Computed values

| compound | symmetry | case | functional | remark | result |
|---|---|---|---|---|---|
| rhombohedral La8NP3S3 | R-3m | - | HSE06 hybrid DFT | - | N(E) within ~0.4 eV of E_F 0.527 states/eV per atom |
| La14AlSn | P4/mmm | neutral La vacancy (site 2 of 5), 32-atom cell | BLYP | - | N(E) within ~0.4 eV of E_F 1.473 states/eV per atom |
| A15 AlV3 | - | Re_Al, site fraction 1/8 | DFT (PBEsol) | - | N(E) within ~0.4 eV of E_F 1.325 states/eV per atom |
| cubic Mg2O4V | Fd-3m | C_O, site fraction 1/16 | PBEsol+U | - | N(E) within ~0.4 eV of E_F 0.239 states/eV per atom; spin polarization near E_F 93.96 %; total spin magnetic moment of the cell 1.998 μ_B; maximum local spin moment 0.914 μ_B |
| orthorhombic La2CoO4 | Cmce | neutral Co vacancy, 28-atom cell | DFT (PBEsol) | - | N(E) within ~0.4 eV of E_F 0.209 states/eV per atom; spin polarization near E_F -54.63 %; total spin magnetic moment of the cell 2.828 μ_B; maximum local spin moment 1.988 μ_B |
| tetragonal ordered SrPd2Ge1.5Si0.5 | P-4m2 | neutral Vac_Sr, supercell of 30 atoms | r2SCAN meta-GGA | - | N(E) within ~0.4 eV of E_F 0.498 states/eV per atom |
| trigonal Hf2Se3TaTe3 | P3m1 | neutral Te_i, supercell of 36 atoms | r2SCAN+D3(BJ)-ATM | doubtful: a reported test of magnetic order or of stability may not show what is said of it | N(E) within ~0.4 eV of E_F 0.272 states/eV per atom |
| ZrTiSe4 | P2/m | Mg substituting for Ti, 1 in 4 | r2SCAN+rVV10 | - | N(E) within ~0.4 eV of E_F 0.312 states/eV per atom |
| monoclinic ordered Sn0.4Si0.2Ge0.4 | Cm | P_Ge (next to 1 Ge, 1 Si and 2 Sn), dopant: P, 12.5% | DFT (PBEsol) | - | N(E) within ~0.4 eV of E_F 0.245 states/eV per atom |
| cubic Cs2I6Ta | Fm-3m | Te_I, site fraction 1/24 | DFT (PBEsol) | - | N(E) within ~0.4 eV of E_F 0.625 states/eV per atom |
| monoclinic Fe3Ni | P2/m | Co_Fe (8-fold site), dopant: Co, 16.7% | HSE06 hybrid DFT | - | N(E) within ~0.4 eV of E_F 0.271 states/eV per atom; spin polarization near E_F -12.77 %; total spin magnetic moment of the cell 18.36 μ_B; maximum local spin moment 3.151 μ_B |
| hexagonal Al3Ca2Pt | P6_3/mmc | neutral Al_Pt, supercell of 36 atoms | r2SCAN meta-GGA | - | N(E) within ~0.4 eV of E_F 0.323 states/eV per atom |
| Mg2Sc3Pd3 | P63/mcm | Lu substituting for Sc, 1 in 12 | HISS | - | N(E) within ~0.4 eV of E_F 0.584 states/eV per atom |
| hexagonal Mg14MnY | P-6m2 | Pb_Mg (next to 12 Mg), site fraction 1/42 | r2SCAN meta-GGA | - | N(E) within ~0.4 eV of E_F 0.489 states/eV per atom; spin polarization near E_F -10.77 %; total spin magnetic moment of the cell 14.04 μ_B; maximum local spin moment 4.184 μ_B |
| trigonal GeHfPd | P31m | Sb_Ge (next to 6 Hf and 3 Pd), site fraction 1/9 | WC | - | N(E) within ~0.4 eV of E_F 0.358 states/eV per atom |
| rock-salt plutonium monosulphide | - | P_S, site fraction 1/16 | r2SCAN meta-GGA | - | N(E) within ~0.4 eV of E_F 1.173 states/eV per atom; spin polarization near E_F 78.12 %; total spin magnetic moment of the cell 90 μ_B; maximum local spin moment 5.045 μ_B |